Simulation summary

## Ge3Si3N8 [R3], under uniaxial strain of +3% in the [0001] direction, other dimensions fixed
G0W0+BSE results
refractive index at 589 nm with excitons: 2.205

## Ba2InO3F [P4/nmm]
HSE06+BSE results
refractive index at 589 nm with excitons: 1.994

## YGaO3 [Pm-3m], at the lattice parameters of LaGaO3
HSE06+BSE results
refractive index at 589 nm with excitons: 2.302

## Na2SrSe2 [P-3m1], (11-20)-plane biaxial strain: +2%, cell clamped out of plane
HSE06+BSE results
refractive index at 589 nm with excitons: 2.515

## thortveitite-type In2Ge2O7 [C2/m]
HSE06+BSE results
refractive index at 589 nm with excitons: 1.954

## Al4CO4 [Cmc21], biaxial ε∥ = +1%, (001) plane
G0W0+BSE results
refractive index at 589 nm with excitons: 1.856
lab value: unstrained Al4CO4 (orthorhombic): refractive index 2.01 (at 589 nm, greatest principal value)

## CdSbO2F [P21/m], +2% uniaxial strain along [010]
HSE06+BSE results
refractive index at 589 nm with excitons: 2.216

## α-PbO2-type GeO2, biaxial ε∥ = -2%, (010) plane
HSE06+BSE results
refractive index at 589 nm with excitons: 1.973
lab value: unstrained GeO2 (amorphous): refractive index 1.607 (at 589 nm)

## Sr3CaO4 [Pm-3m]
HSE06+BSE results
refractive index at 589 nm with excitons: 1.980

## rhombohedral BiAlO3 [R3c], (10-10)-plane biaxial strain: +2%, cell clamped out of plane
G0W0+BSE results
refractive index at 589 nm with excitons: 2.454

## BaLi2GeS4 [I-42m]
HSE06+BSE results
refractive index at 589 nm with excitons: 2.363

## In2HfSiO7 [Cm], uniaxial strain ∥ [001]: -0.8%
G0W0+BSE results
refractive index at 589 nm with excitons: 1.920